Calculations on a sheet of PbSe with rev-vdW-DF2 (remark: doubtful) yield a theoretical Eg (direct) of 1.219 eV.
With MACE-MPA-0 (machine-learned potential), we obtain for ordered Cd0.25Zn0.75O [P3m1] (+1.5% biaxial (0001) strain at constant perpendicular cell length) a total energy per atom referenced to zero strain of 4.507 meV per atom and a direction-averaged in-plane stress σip (positive for tension) of 3.471 GPa.
With GLLB-SC, we obtain for SnZnS2 [R3m] a CBM effective mass of 0.48 m0.
Calculations on Ni3Pd2PtRu2 [Pmm2] with PET-OMat-S (machine-learned potential) yield a heat of formation of 0.17 eV per atom.
With DFT-PBE, we obtain for AlB3P4 [P-43m] a mass density of 2.730 g cm⁻³, a mean nearest-neighbour distance of 2.063 angstrom, a unit-cell edge length a of 4.813 angstrom and an average nearest-neighbor distance at the 4-coordinate Al site of 2.238 angstrom.
Calculations on KMgNiO6I [P312] with DFT-PBEsol yield a volume of 15.0 Å^3/atom.
With DFT-PBEsol, we obtain for calcite-type CNiO3 (remark: without LO-TO splitting) a highest Γ-point phonon frequency of 1431 1/cm.
With DFT-PBE, we obtain for BMg6Si2 [P-62m] a volume of 17.8 Å^3/atom.
Calculations on tetragonal PbTiO3 [P4mm] with GW (G0W0@PBE) yield a theoretical Eg (direct) of 3.899 eV.
Calculations on Co4RuSi10 [C2/m] (at a pressure of 4 GPa) with PET-OMat-S (machine-learned potential) yield a volume of 12.9 Å^3/atom.
Calculations on Ba3HfO9Sn2 [Cmmm] with DFT-r2SCAN (remark: doubtful) yield a directionally averaged hole effective mass (harmonic mean) of 1.139 m0.
With SCAN, we obtain for CsCuCl3 [C2221] a CBM effective mass of 4.01 m0.
With DFT-PBE, we obtain for MoO9W2 [Cmmm] (+1.6% uniaxial strain parallel to [001]) a total energy per atom referenced to zero strain of 5.909 meV per atom and an axial stress under uniaxial loading (tensile positive) of 7.845 GPa.
Calculations on ordered Sc0.75Al0.25N [R-3m] (+2% uniaxial strain parallel to [11-20]) with DFT-PBE yield a theoretical Eg (direct) of 1.492 eV.
Calculations on GeRu3 [Pm-3m] (same cell size and shape as Fe3Ge) with DFT (LDA) yield a theoretical E_gap of 0.00 eV.
With MACE-MPA-0+D3(BJ) (machine-learned potential), we obtain for PtS2 [P-3m1] (+3% uniaxial strain parallel to [1-100]) (remark: doubtful: it relaxed to a cell whose proportions differ from the given one's by over 8%) a total energy per atom referenced to zero strain of 6.784 meV per atom and an axial stress under uniaxial loading (tensile positive) of 4.137 GPa.
With DFT-PBEsol, we obtain for Al3N6Sc2Y [Cm] a mass density of 3.694 g cm⁻³, a mean nearest-neighbour distance of 1.958 angstrom, a unit-cell edge length a of 5.700 angstrom, a b-axis length of 9.889 angstrom, a length of lattice vector c of 5.800 angstrom and an interaxial angle β in the conventional cell of 109.0 degrees.
Calculations on AlAs3Ga3Sb [P3m1] with DFT-r2SCAN (remark: doubtful: the gap is so narrow that the bands may be crossed or inverted) yield a theoretical Eg (direct) of 0.019 eV.
With DFT-r2SCAN, we obtain for La4LuO12Sc3 [P-1] (-1% uniaxial strain parallel to [001]) a longest La–X distance (X = first-shell neighbor) of 2.938 angstrom and a mean lateral strain ε_lat of 0.281 %.
With DFT-PBEsol, we obtain for AlIr [Pm-3m] (same cell size and shape as CoAl) a density of states N(E) averaged over approximately EF ± 0.2 eV of 0.148 states/eV per atom, a VRH shear modulus G of 207.2 GPa, a Hill-averaged Young's modulus of 548.2 GPa, an elastic tensor component C11 of 717.0 GPa, an elastic tensor component C12 of 413.8 GPa and an elastic tensor component C44 of 255.5 GPa.
With MACE-MPA-0 (machine-learned potential), we obtain for ordered W0.75Mo0.25C [Imm2] a bulk modulus K of 459 GPa.
Calculations on rock-salt GdS ((11-20) biaxial strain, ε = +3%) with DFT-PBEsol yield a largest local magnetic moment (spin contribution) of 6.722 μ_B, a total energy per atom referenced to zero strain of 19.56 meV per atom and a direction-averaged in-plane stress σip (positive for tension) of 4.806 GPa.
Calculations on BInNP [P3m1] (at a pressure of 12 GPa) with PBE0 yield a theoretical E_gap of 1.58 eV.
Experiment gives unstrained C (diamond, Fd-3m) a smallest direct gap of 7.4 eV (298 K). Calculations on C [Fd-3m] (-0.5% uniaxial strain parallel to [110]) with PBE0@PBE yield a theoretical Eg (direct) of 7.529 eV.
Calculations on AsGa2InSb2 [Imm2] with PET-MAD-S 1.6 (machine-learned potential) yield a heat of formation of -0.27 eV per atom.
With DFT-PBE, we obtain for Co3GePdSi3 [R3] ((0001) biaxial strain, ε = -1%) a volume of 12.0 Å^3/atom.
With SCAN, we obtain for Li4Na2HgPb [P4/mmm] (+1.6% biaxial strain in the (001) plane) a volume of 20.8 Å^3/atom.
Calculations on a sheet of Sc2SeTe2 with DFT (LDA) yield a lowest ω_opt(Γ) (< 0 if imaginary) of 54.03 1/cm.
With PBE+D3(BJ), we obtain for rock-salt LaP ((001) biaxial strain, ε = -1.5%) (remark: doubtful) a density of states N(E) averaged over approximately EF ± 0.2 eV of 0.119 states/eV per atom.
Calculations on Cs3KRb2Cl3Br3 [Cmm2] (+2.4% biaxial strain in the (010) plane) with DFT-r2SCAN yield a theoretical Eg (direct) of 4.730 eV.
With DFT-PBE, we obtain for Cu2NiPt [C2/m] a volume of 12.7 Å^3/atom.
Calculations on CdZnMnO4 [P4122] with DFT-r2SCAN yield a total magnetic moment per atom of 0.43 μB/atom.